First-principles data

| compound | symmetry | functional | result |
|---|---|---|---|
| MgZr2TiN | P4/mmm | DFT (r2SCAN) | plasma energy 2.85 eV; √⟨v_F²⟩ 3.26 ×10⁵ m/s; ρ<sub>0</sub> × λ 21.3 ×10⁻¹⁶ Ω m²; smallest intraband plasma frequency 2.85 eV; highest plasma frequency ω<sub>p</sub> in any direction 2.86 eV; ρλ product along the best axis 17.5 ×10⁻¹⁶ Ω m² |
| tetragonal Y<sub>2</sub>AgGa<sub>8</sub> | P4/mmm, #123 | DFT (r2SCAN) | plasma energy 5.29 eV; √⟨v_F²⟩ 7.90 ×10⁵ m/s; ρ<sub>0</sub> × λ 14.7 ×10⁻¹⁶ Ω m²; smallest intraband plasma frequency 4.26 eV; highest plasma frequency ω<sub>p</sub> in any direction 5.73 eV; ρλ product along the best axis 12.9 ×10⁻¹⁶ Ω m² |
| monoclinic MnOF | Pm, #6 | r²SCAN+U | plasma energy 1.07 eV; √⟨v_F²⟩ 2.89 ×10⁵ m/s; ρ<sub>0</sub> × λ 127 ×10⁻¹⁶ Ω m²; smallest intraband plasma frequency 0.05 eV; highest plasma frequency ω<sub>p</sub> in any direction 1.82 eV; ρλ product along the best axis 43.6 ×10⁻¹⁶ Ω m² |
| Ta3WS8 | Imm2 | r²SCAN+rVV10 | plasma energy 1.44 eV; √⟨v_F²⟩ 2.84 ×10⁵ m/s; ρ<sub>0</sub> × λ 71.3 ×10⁻¹⁶ Ω m²; smallest intraband plasma frequency 0.17 eV; highest plasma frequency ω<sub>p</sub> in any direction 1.95 eV; ρλ product along the best axis 38.5 ×10⁻¹⁶ Ω m² |
| trigonal Y<sub>3</sub>SbAs<sub>2</sub> | P-3m1, #164 | r²SCAN+rVV10 | plasma energy 2.23 eV; √⟨v_F²⟩ 6.63 ×10⁵ m/s; ρ<sub>0</sub> × λ 66.3 ×10⁻¹⁶ Ω m²; smallest intraband plasma frequency 2.13 eV; highest plasma frequency ω<sub>p</sub> in any direction 2.28 eV; ρλ product along the best axis 64.4 ×10⁻¹⁶ Ω m² |
| tetragonal TaPt<sub>14</sub>Cu | P4/mmm, #123 | DFT (r2SCAN) | plasma energy 4.63 eV; √⟨v_F²⟩ 3.25 ×10⁵ m/s; ρ<sub>0</sub> × λ 8.59 ×10⁻¹⁶ Ω m²; smallest intraband plasma frequency 4.06 eV; highest plasma frequency ω<sub>p</sub> in any direction 4.89 eV; ρλ product along the best axis 8.04 ×10⁻¹⁶ Ω m² |
| alpha-platinum dibismuthide | - | r²SCAN+rVV10 | plasma energy 2.58 eV; √⟨v_F²⟩ 5.31 ×10⁵ m/s; ρ<sub>0</sub> × λ 41.3 ×10⁻¹⁶ Ω m²; smallest intraband plasma frequency 2.45 eV; highest plasma frequency ω<sub>p</sub> in any direction 2.69 eV; ρλ product along the best axis 38.9 ×10⁻¹⁶ Ω m² |
| Ca3AgAu2 | P4/mmm | DFT (r2SCAN) | plasma energy 6.12 eV; √⟨v_F²⟩ 7.01 ×10⁵ m/s; ρ<sub>0</sub> × λ 10.2 ×10⁻¹⁶ Ω m²; smallest intraband plasma frequency 6.11 eV; highest plasma frequency ω<sub>p</sub> in any direction 6.12 eV; ρλ product along the best axis 10.1 ×10⁻¹⁶ Ω m² |
| cubic ScTiZnGa | F-43m, #216 | DFT (r2SCAN) | plasma energy 2.18 eV; √⟨v_F²⟩ 2.76 ×10⁵ m/s; ρ<sub>0</sub> × λ 30.9 ×10⁻¹⁶ Ω m² |
| monoclinic Y<sub>4</sub>GeSe<sub>2</sub>S | P2/m, #10 | DFT (r2SCAN) | plasma energy 4.14 eV; √⟨v_F²⟩ 6.89 ×10⁵ m/s; ρ<sub>0</sub> × λ 20.6 ×10⁻¹⁶ Ω m²; smallest intraband plasma frequency 3.68 eV; highest plasma frequency ω<sub>p</sub> in any direction 4.53 eV; ρλ product along the best axis 18.0 ×10⁻¹⁶ Ω m² |
| monoclinic Ca<sub>3</sub>Ni<sub>2</sub>As<sub>4</sub> | C2/m, #12 | DFT (r2SCAN) | plasma energy 2.72 eV; √⟨v_F²⟩ 3.88 ×10⁵ m/s; ρ<sub>0</sub> × λ 28.7 ×10⁻¹⁶ Ω m²; smallest intraband plasma frequency 1.49 eV; highest plasma frequency ω<sub>p</sub> in any direction 3.64 eV; ρλ product along the best axis 19.1 ×10⁻¹⁶ Ω m² |
| cubic TiPdPtZn | F-43m, #216 | DFT (r2SCAN) | plasma energy 4.27 eV; √⟨v_F²⟩ 3.90 ×10⁵ m/s; ρ<sub>0</sub> × λ 11.0 ×10⁻¹⁶ Ω m² |
| VNiPt4 | Cmmm | DFT (r2SCAN) | plasma energy 4.31 eV; √⟨v_F²⟩ 3.31 ×10⁵ m/s; ρ<sub>0</sub> × λ 10.3 ×10⁻¹⁶ Ω m²; smallest intraband plasma frequency 3.14 eV; highest plasma frequency ω<sub>p</sub> in any direction 4.97 eV; ρλ product along the best axis 8.02 ×10⁻¹⁶ Ω m² |
| monoclinic BaGaN | C2/m, #12 | DFT (r2SCAN) | plasma energy 2.46 eV; √⟨v_F²⟩ 4.79 ×10⁵ m/s; ρ<sub>0</sub> × λ 42.0 ×10⁻¹⁶ Ω m²; smallest intraband plasma frequency 0.89 eV; highest plasma frequency ω<sub>p</sub> in any direction 3.18 eV; ρλ product along the best axis 26.0 ×10⁻¹⁶ Ω m² |
| orthorhombic LaMgAuGa<sub>2</sub> | Imm2, #44 | DFT (r2SCAN) | plasma energy 4.47 eV; √⟨v_F²⟩ 6.39 ×10⁵ m/s; ρ<sub>0</sub> × λ 16.4 ×10⁻¹⁶ Ω m²; smallest intraband plasma frequency 4.16 eV; highest plasma frequency ω<sub>p</sub> in any direction 4.70 eV; ρλ product along the best axis 14.2 ×10⁻¹⁶ Ω m² |
| orthorhombic La<sub>2</sub>Cu<sub>2</sub>Au<sub>3</sub> | Cmcm, #63 | DFT (r2SCAN) | plasma energy 3.41 eV; √⟨v_F²⟩ 4.00 ×10⁵ m/s; ρ<sub>0</sub> × λ 18.0 ×10⁻¹⁶ Ω m²; smallest intraband plasma frequency 2.92 eV; highest plasma frequency ω<sub>p</sub> in any direction 3.72 eV; ρλ product along the best axis 15.3 ×10⁻¹⁶ Ω m² |